Calculated properties

Cs2IrPdO6 (space group P-3m1), neutral Pd interstitial, 30-atom cell, from the pure elements
functional: HSE06
remark: not the ground state; doubtful: it includes the strain energy of another functional's geometry
formation energy: 0.91 eV

trigonal ordered Sc₀.₂₅In₀.₂₅Al₀.₅N (space group P3m1), v_{Al}× center (site 1 of 4), 48-atom supercell, elemental reference states
functional: r2SCAN
remark: doubtful: the cell, or its vacuum, may be too small for this result
formation energy: 8.41 eV

MgZn6Te7 (space group R3m), neutral Te vacancy (site 3 of 7), 42-atom cell, from the pure elements
functional: HSE06
remark: doubtful: it includes the strain energy of another functional's geometry
formation energy: 3.39 eV

MgZrPdZn (space group F-43m), neutral Zr-on-Mg antisite, 32-atom cell, from the pure elements
functional: vdW-DF
remark: doubtful: it includes the strain energy of another functional's geometry
formation energy: 1.06 eV

cubic PdFe₂ (space group Fd3̄m), v_{Fe}× center, 24-atom host supercell, Pd-rich regime
functional: rMS-RPBEl
remark: doubtful: it includes the strain energy of another functional's geometry
formation energy: 1.05 eV

Ga7AlN6P2 (space group Pm), neutral P vacancy (next to 4 Ga), 32-atom cell, from the pure elements
functional: HSE06
remark: doubtful: it includes the strain energy of another functional's geometry
formation energy: 1.57 eV

CaMg8Rh4 (space group C2/m), neutral Mg-on-Rh antisite, 26-atom cell, from the pure elements
functional: MS0
remark: doubtful: it includes the strain energy of another functional's geometry
formation energy: 1.20 eV

Fe7Ir (space group I4/mmm), neutral Fe vacancy (site 2 of 3), 32-atom cell, Ir-rich
functional: r²SCAN+rVV10
formation energy: 2.22 eV

orthorhombic BiAg₃Se₄ (space group Pmn2₁), v_{Se}× center (site 1 of 3), 32-atom supercell, elemental reference states
functional: PBEsol
remark: doubtful: a reported test of magnetic order or of stability may not show what is said of it
formation energy: 0.04 eV

tetragonal Ag₃AuY₄ (space group P4/mmm), Yᵢ× center, 32-atom supercell, elemental reference states
functional: PBEsol
formation energy: 3.39 eV

GaAl4PSb4 (space group Cm), neutral Al vacancy (next to 1 P and 3 Sb), 30-atom cell, from the pure elements
functional: LDA
remark: doubtful: it includes the strain energy of another functional's geometry
formation energy: 2.94 eV

tetragonal ReRb₂FCl₅ (space group I4mm), v_{F}× center, 36-atom supercell, elemental reference states
functional: PBEsol
formation energy: 4.55 eV

Ca2Pd3Sb4 (space group I4/mmm), neutral Ca vacancy (12-fold site), 36-atom cell, from the pure elements
functional: PBEsol
formation energy: 3.33 eV

monoclinic Ga₆InAs₆Sb (space group Cm), In_{Ga}× center (site 1 of 6), 42-atom supercell, elemental reference states
functional: LDA
remark: doubtful: it includes the strain energy of another functional's geometry
formation energy: 0.43 eV

monoclinic HfY₂CaP₄ (space group P2/m), v_{Y}× center (site 2 of 2), 32-atom supercell, elemental reference states
functional: PBEsol
formation energy: 7.15 eV

tetragonal Ga₇PdY₂ (space group P4mm), v_{Ga}× center (site 1 of 5), 30-atom supercell, elemental reference states
functional: HSE06
remark: doubtful: it includes the strain energy of another functional's geometry
formation energy: 0.93 eV

Rb2Li2ZrTe4 (space group C2), neutral Te vacancy, 36-atom cell, from the pure elements
functional: r2SCAN
formation energy: 3.91 eV

tetragonal RhIr₃ (space group P4/mmm), Ir_{Rh}× center, 32-atom host supercell, Ir-rich regime
functional: r²SCAN+SOC
formation energy: -0.04 eV

NdNi2B2C (space group I4/mmm), neutral Nd vacancy, 30-atom cell, from the pure elements
functional: PBEsol
formation energy: 4.74 eV

tetragonal K₄H₃F (space group I4/mmm), v_{H}× center (site 2 of 2), 32-atom supercell, elemental reference states
functional: HSE06
remark: doubtful: it includes the strain energy of another functional's geometry
formation energy: 1.16 eV

orthorhombic Ni₃Fe₅B₄ (space group Amm2), v_{Fe}× center (site 1 of 4), 36-atom supercell, elemental reference states
functional: PET-OMat-S (machine-learned potential)
formation energy: 1.35 eV

K2Ag2TiSe4 (space group C222), neutral Se-on-Ag antisite (site 2 of 2), 36-atom cell, from the pure elements
functional: SOGGA
remark: doubtful: it includes the strain energy of another functional's geometry
formation energy: 1.64 eV

Ga6PAs2Sb3 (space group Cm), neutral Sb vacancy (site 2 of 3), 36-atom cell, from the pure elements
functional: r²SCAN+rVV10
remark: doubtful: it includes the strain energy of another functional's geometry
formation energy: 2.91 eV

orthorhombic Si₂CGe (space group Pmc2₁), v_{Ge}× center (site 2 of 2), 32-atom supercell, elemental reference states
functional: r²SCAN+SOC
remark: doubtful: it includes the strain energy of another functional's geometry
formation energy: 0.79 eV